formula  symmetry  method  remark  ratio of bulk modulus to shear modulus  v_l [km/s]  S-wave velocity V_S [km/s]  mean acoustic wave velocity [km/s]  Debye temperature [K]  glass limit of κ_lat [W/m·K]
ZnHf3N2  P63/mmc  DFT-r2SCAN  metallic, and in good metals electrons carry most of the heat  1.85  5.05  2.83  3.15  387  1.0
La2OSe2  Pnma  r2SCAN+rVV10  -  2.42  3.97  2.05  2.30  233  0.52
Sc2NiSn6  Cmmm  DFT-r2SCAN  metallic, and in good metals electrons carry most of the heat  1.66  4.33  2.50  2.78  293  0.65
MnCo2  I4/mmm  DFT-r2SCAN  metallic, and in good metals electrons carry most of the heat  1.64  6.32  3.66  4.06  532  1.5
C14H10Li2O6  P21/c  r2SCAN+rVV10  -  2.79  4.64  2.28  2.56  364  1.2
Au2P3  C2/m  DFT-r2SCAN  metallic, and in good metals electrons carry most of the heat  2.66  4.11  2.06  2.31  257  0.64
Ba2PdSi3  Fmmm  DFT-r2SCAN  metallic, and in good metals electrons carry most of the heat  1.78  4.66  2.64  2.93  296  0.63
Ca2RhPtGe4  Amm2  DFT-r2SCAN  metallic, and in good metals electrons carry most of the heat  2.30  4.00  2.09  2.34  261  0.64
K3PaF8  I4/mmm  DFT-r2SCAN  -  1.94  3.94  2.17  2.42  280  0.69
Ti5TaSb2  P-4m2  DFT-r2SCAN  metallic, and in good metals electrons carry most of the heat  2.12  5.26  2.83  3.16  360  0.89
Mg5Zr  C2/m  DFT-r2SCAN  metallic, and in good metals electrons carry most of the heat  1.86  5.56  3.11  3.46  366  0.82
Ca2AgAu3Sn4  P-4m2  DFT-r2SCAN  metallic, and in good metals electrons carry most of the heat  5.99  3.15  1.16  1.32  136  0.36
SnGe4Te4Se  R3m  r2SCAN+rVV10  -  1.42  3.47  2.09  2.31  229  0.47
VFeRhZn  F-43m  DFT-r2SCAN  metallic, and in good metals electrons carry most of the heat  2.54  5.50  2.79  3.13  399  1.1
Sr3NiRh2O9  P-3m1  r2SCAN+U  metallic, and in good metals electrons carry most of the heat  2.15  6.51  3.49  3.89  505  1.4
Ba3Cu2RuO9  P-3m1  DFT-r2SCAN  metallic, and in good metals electrons carry most of the heat  2.44  5.32  2.74  3.06  391  1.1
CsPaSe3  Pm-3m  r2SCAN+rVV10  -  1.94  4.07  2.25  2.51  232  0.46
Tm2FeC4  Ibam  DFT-r2SCAN  metallic, and in good metals electrons carry most of the heat  2.18  5.55  2.96  3.31  427  1.2
NbMn3Pt12  P4/mmm  DFT-r2SCAN  metallic, and in good metals electrons carry most of the heat  2.50  4.50  2.30  2.57  310  0.83
Fe2(O2)F5  Imma  r2SCAN+U  -  1.48  4.46  2.66  2.94  374  0.99
Nb2RuAu  P4/mmm  DFT-r2SCAN  metallic, and in good metals electrons carry most of the heat  2.35  5.37  2.80  3.13  368  0.95
Sr3In4Ga2  C2/m  DFT-r2SCAN  metallic, and in good metals electrons carry most of the heat  1.48  3.67  2.19  2.42  235  0.48
LaMg6In6  Immm  DFT-r2SCAN  metallic, and in good metals electrons carry most of the heat  1.75  4.02  2.29  2.55  262  0.57
CaIrZnAl  C2/m  DFT-r2SCAN  metallic, and in good metals electrons carry most of the heat  1.85  3.78  2.12  2.36  260  0.61
Mg7In2Ga  P3m1  DFT-r2SCAN  metallic, and in good metals electrons carry most of the heat  2.45  4.45  2.28  2.56  267  0.62
Ba4CaZr5O15  P4/mmm  DFT-r2SCAN  -  1.78  7.01  3.98  4.42  538  1.4
ZrIrCu  Cmcm  DFT-r2SCAN  metallic, and in good metals electrons carry most of the heat  2.90  4.81  2.34  2.63  308  0.82
AgBSe2  C2/c  r2SCAN+rVV10  -  1.80  2.85  1.61  1.79  198  0.46
NbRhPdCu  I-4m2  DFT-r2SCAN  metallic, and in good metals electrons carry most of the heat  2.71  5.59  2.78  3.12  382  1.1
YRh4Ga2Al  R-3m  DFT-r2SCAN  metallic, and in good metals electrons carry most of the heat  2.59  5.06  2.55  2.86  345  0.93
V2FePtN  P4/mmm  DFT-r2SCAN  metallic, and in good metals electrons carry most of the heat  1.64  6.09  3.53  3.92  511  1.4
In4Se3S  P63mc  r2SCAN+rVV10  -  1.84  3.07  1.72  1.92  186  0.39